Simulation summary

According to r²SCAN, PaMn$_{2}$ in Cmcm has a site magnetic moment (max.) of 3.30 μ_B, a net magnetization of 0.47 T and an abs(P(E$_{F}$)) of 38 %.

According to r²SCAN, Sc$_{6}$Zr$_{3}$Ti$_{7}$N$_{16}$ in R-3m (spin polarization neglected) has a mass per unit volume of 5.40 g/cc, an E$_{coh}$ per atom of 6.73 eV/atom and a N(E$_{F}$) of 0.331 per eV per atom.

According to r2SCAN+U, CuNi$_{4}$O$_{5}$ in Pnnm has a bulk modulus B of 199 GPa.

According to r2SCAN+rVV10, NbNiTe$_{2}$ in Pmna has a ΔH$_{f}$ of -0.5 eV/atom.

According to r²SCAN, Ni$_{3}$Al$_{2}$Si in P-3m1 has a net magnetization of 0.0 μ_B/atom.

According to r²SCAN, kyanite (Al$_{2}$SiO$_{5}$) has a ΔH$_{f}$ of -3.2 eV/atom. Experimentally, Al2SiO5 (P-1) has a formation enthalpy of -2594 kJ/mol (kyanite, 298 K).

At the HSE06 level, HfZr$_{2}$GeO$_{8}$ in I-42m shows a calculated band-gap energy of 5.8 eV.

At the r²SCAN level, KZr2O2N in R3m shows a mean atomic volume of 13 Å³ per atom.

At the derived from HSE06, and from the study of self-trapping (r2SCAN, with the carrier's self-interaction removed), with any spin-orbit correction level, rutile SnO2 in P42/mnm shows a calculated E$_{g}$ (incl. any SOC shift) − STH level depth of 1.82 eV.

According to r2SCAN+rVV10, Na$_{2}$(BH$_{4}$)Cl in P4/nbm has a net magnetization of 0.0 μ_B/atom.

At the r²SCAN level, YBiAl$_{2}$O$_{6}$ in Pmn2$_{1}$ shows a G of 114 GPa and an E of 287 GPa.

According to HSE06 with spin-orbit coupling, SiBCP in P3m1 has a calculated band-gap energy of 1.5 eV.

At the r2SCAN+U+rVV10 level, basic ferric sulfate in P-1 shows a calculated band-gap energy of 2.7 eV.

According to r²SCAN, CsSc4Ir12Zn2Sn2 in I4/mmm has a G of 56 GPa and an E of 139 GPa.

At the r²SCAN level, YNb$_{2}$Al$_{4}$ in I4/mmm shows a mass per unit volume of 4.90 g/cc, an E$_{coh}$ per atom of 4.96 eV/atom and a N(E$_{F}$) of 0.436 per eV per atom.

At the the study of a defect (r2SCAN+rVV10, against HSE06's band edges) level, a phosphorus atom occupying a sulfur lattice site (PS) in Si$_{2}$H$_{2}$S$_{3}$ in Pnma shows an E$_{f}$(defect) at E$_{F}$ = (E$_{V}$ + E$_{C}$)/2 for the most favorable chemical potentials of 1.46 eV.

At the derived from a search for surface states (r2SCAN) level, MgZnAl$_{2}$GeTe$_{3}$ in Pmc2$_{1}$ shows a surface band gap as a percentage of the bulk gap at the semi-local level of 100 %.

According to r²SCAN, RbHfZr$_{4}$O$_{2}$N$_{4}$ in P-6m2 has a mass per unit volume of 7.66 g/cc, an energy relative to competing phases of 109 meV atom⁻¹, an E$_{coh}$ per atom of 6.70 eV/atom and a N(E$_{F}$) of 0.34 per eV per atom.

According to r²SCAN, Mg$_{2}$TaN$_{3}$ in P2$_{1}$/c has a bulk modulus B of 179 GPa.

According to r²SCAN, AgFeSe$_{2}$ in Pna2$_{1}$ has a FM stabilisation energy against the most favourable competing order of -455.4 meV per magnetic atom.

According to r²SCAN, the strontium germanate (1 1 0) surface in Pm-3m has a specific surface energy of 1.3 J/m^2.

According to r²SCAN, DyPaO4 in P4/mmm has a ΔH$_{f}$ of -4.0 eV/atom.

At the r²SCAN level, Sc5AsSe4 in Immm shows a net magnetization of 0.0 μ_B/atom.

According to r2SCAN+D4, the Nb$_{2}$Sb$_{3}$S$_{4}$ (0 0 1) surface in P-1 has an E$_{vac}$ − E$_{F}$ of 6.2 eV.